| formula | system | method | remark | shortest distance from La to F [Å] | mean change in the bond vectors far from the dopants [Å] |
|---|---|---|---|---|---|
| vacuum-separated ZrO2 (101) slab containing 6 cation planes and constructed from the tetragonal structure (space group P42/nmc) | indexed on a 3.6 × 3.6 × 5.2 Å cell, bare, doped with 1 La for Zr and 1 F for O per 45 Å² cell, dopants in the second cation layer | r2SCAN+rVV10 | not checked against measurements | 3.30 | 0.03 |